Calculated properties

Q: What does DD-PBE0 on HSE06 geometries give for P on Ge's site next to Sb on Si's site in zinc-blende SiGe (space group F-43m) (an ordered alloy, charge +1, spin 1/2, about C3v symmetry, nucleus: Si with 4 Ge at 2.40 Å, 10.25 Å from the atom with the most spin, mean of 3 alike) (remark: the isotropic part lacks core polarization)?
A: The ²⁹Si a_iso is -7.47 MHz and the anisotropic ²⁹Si hyperfine constant b (A∥ = a + 2b) is -0.70 MHz.

Q: What does PBEsol on HSE06 geometries give for Br incorporated on the O sublattice (Br_O) in beta-Ga2O3 (charge +2, spin 1/2, on the O site with 3 Ga at a mean 1.91 Å, about C1 symmetry, nucleus: Br with 3 Ga at 2.48 to 2.64 Å and 2 O at 2.51 to 2.81 Å, part of the defect, 2.51 Å from the atom with the most spin) (remark: this charge is never the stable one; the isotropic part lacks core polarization)?
A: The isotropic ⁷⁹Br hyperfine coupling a is 263 MHz and the anisotropic ⁷⁹Br hyperfine constant b (A∥ = a + 2b) is 246 MHz.

Q: What does r²SCAN give for Hf incorporated on the Si sublattice neighboring Si on the N site (Hf_Si–Si_N) in beta-Si3N4 (most stable configuration of each charge state) (remark: the supercell may bias an open shell's anisotropy; not checked against measurements)?
A: The strain derivative of the formation energy in charge state 0 under tensile biaxial strain in the (001) plane is -377 meV/%, the strain derivative of the defect formation energy for uniaxial stress along [100] (tensile strain positive), charge state 0, minimum over defect orientations is -179 meV/% and the strain derivative of the defect formation energy for uniaxial stress along [100] (tensile strain positive), charge state 0, maximum over defect orientations is 8 meV/%.

Q: What does ωB97M-V/SMD//B3LYP-D4 give for the second transition state in the aqueous cleavage of the W-O bond of WO2(OH)-OWO2OH (a cluster model of WO3) by two HF (3 further explicit waters, etchant at 1 mol/L, its parts already together, a path on which the metal first binds the new group; at this point: H transfer)?
A: The WBI of the W–O bond to the leaving group is 0.59, the intrinsic atomic orbital (IAO) charge on the W center is 2.11 e and the partial charge on the leaving oxygen from intrinsic atomic orbital analysis is -0.81 e.

Q: What does rev-vdW-DF2 give for the band of the Si-Si stretch of SiH3 bonded to Si (mixed with the motion of the slab's own bonds; one mode per cell) at the reacting site after the step SiH3CH3(g) → SiH3* + CH3* (at the two atoms of one dimer (bare Si and bare Si)) on otherwise H-passivated Si(001)-(2×1) surface (supercell cross-section 2.4 nm²) (remark: the product may have lower forms)?
A: The harmonic frequency ω is 455 1/cm.

Task: estimate the DD-PBE0 on HSE06 geometries result for In incorporated on the Hf sublattice neighboring Sc incorporated on the Hf sublattice (In_Hf–Sc_Hf) in monoclinic HfO2 (space group P2_1/c, #14) (charge -1, spin 1/2, about C1 symmetry, nucleus: O with 1 Hf at 2.10 Å, 1 Sc at 2.10 Å, 1 In at 2.40 Å and 1 O at 2.40 Å, with the most spin) (remark: a lower, rearranged state exists).
Answer: a_iso(¹⁷O) -43.1 MHz, anisotropic ¹⁷O hyperfine coupling constant b (A∥ = a + 2b) -107 MHz, electric quadrupole interaction constant eQV_zz/h of O-17 -13.2 MHz and N↑ − N↓ in the atom's Voronoi cell 0.702 electrons

Task: estimate the r2SCAN on r2SCAN+rVV10 geometries result for a surface Cu atom (bonded to 9 Cu, and to C and Ni of the adsorbate; 0.1 Å above the adsorbate-free surface's top heavy atom; one of 3 alike) beside intact adsorbed Ni(CO)4 on clean Cu(111) (adsorbed at a surface density of 1.14 × 10¹⁴ per cm²).
Answer: ground-state QTAIM charge of Cu 0.07 e and net Bader charge of the core-ionized copper atom, core-hole charge included 0.54 e

Q: What does optB88-vdW on rev-vdW-DF2 geometries give for an ordered monolayer of the sulfonic acid C4H10O3S (R-SO3H → RSO3* + ½ H2, R = butyl) on clean Ta(110) (remark: this kind of calculation missed its lab check)?
A: The most stable coverage by energy per molecule (among 3.72, 4.35 and 5.21) is 3.72 molecules/nm².

Task: estimate the rev-vdW-DF2 result for the reaction AlH3(N(CH3)3)* → AlH2(N(CH3)3)* + H* on Al-terminated γ-TiAl(110) precovered with 3.7 N(CH3)2 per nm² (1.37 nm² cell) (remark: this method missed its lab check on clean surfaces' barriers; the layer rearranges into a higher form than its reference, and a lower one may exist).
Answer: transition-state level on the energy profile, with the gas-phase reactant as zero -1.27 eV and transition-state energy relative to that on the clean surface, both referenced to the gas phase 0.41 eV

Q: What does HSE06 give for Cl on O's site next to Si on Al's site in α-Al2O3 (space group R-3c) (charge +1, spin 1/2, about C1 symmetry, nucleus: O with 1 Si at 1.68 Å and 3 Al at 1.88 to 2.12 Å, 1.68 Å from the atom with the most spin) (remark: this charge is never the stable one)?
A: The integrated p spin density inside the atomic PAW sphere is 0.035 electrons.

Task: estimate the HSE06 result for Nb on Zr's site next to Si on Zr's site in monoclinic ZrO2 (space group P21/c) (charge -1, spin 1, about C1 symmetry, nucleus: Si with 4 O at 1.65 to 1.69 Å, part of the defect, 3.6 Å from the atom with the most spin) (remark: the isotropic part lacks core polarization).
Answer: smallest-magnitude principal value of the ²⁹Si hyperfine tensor -8.40 MHz, ²⁹Si A-tensor principal component of second-largest magnitude -8.90 MHz and largest-magnitude principal value of the ²⁹Si hyperfine tensor -10.3 MHz

Q: What does a mean-field microkinetic model on r2SCAN+rVV10//rev-vdW-DF2 (worse than guessing on published processes) give for Ti(CH3)Cl3/SiHCl3/H2 thermal ALD of TiSi2 on Si/Ti-terminated C54-TiSi2(131) (a < b < c axes) (doses: 10 Pa for 2 s then 100 Pa for 10 s then 100 Pa for 10 s, with 5 s purges) (remark: this model missed its lab check; growth from the precursor alone may be false; the model has no sink for the precursor's carbon, so any that stays limits growth; some by-products' volatility is assumed; saturation is unsure, as dense layers rebuild the surface; self-limited growth)?
A: The net Si gain per ALD cycle at a substrate temperature of 300 °C is 1.1 atoms/nm², the net Ti gain per ALD cycle at a substrate temperature of 300 °C is 0.59 atoms/nm², the net Si gain per ALD cycle at a substrate temperature of 400 °C is 2.2 atoms/nm² and the net Ti gain per ALD cycle at a substrate temperature of 400 °C is 1.2 atoms/nm².